DFT results

r2SCAN run on Pd₆La₂BSb in No. 166 finished: partial DOS of La 5d states at E_F per eV and La atom = 0.41, partial DOS of La 4f states at E_F per eV and La atom = 0.037, partial DOS of Pd 4d states at E_F per eV and Pd atom = 0.12, partial DOS of B 2p states at E_F per eV and B atom = 0.25, partial DOS of Sb 5s states at E_F per eV and Sb atom = 0.011, partial DOS of Sb 5p states at E_F per eV and Sb atom = 0.27
r2SCAN+rVV10 shifted to the HSE06 gap run on Zn₂HgCs₂Se₄ in No. 12 finished: long-wavelength index of refraction = 2.40, electronic dielectric constant = 5.76, 589 nm refractive index = 2.61, Δn (long-wavelength limit) = 0.195, birefringence at a wavelength of 589 nm = 0.269, photon energy hν at the 1 per micron onset of direct absorption = 2.50 eV
r2SCAN run on Al₂Au₂Ni₃ in No. 166 finished: ⟨ε_2^inter⟩ (800–2500 nm) = 28
r2SCAN run on Rh₃TiLa₂Ge₄ in No. 115 finished: D(E_F) = 0.68 per eV per atom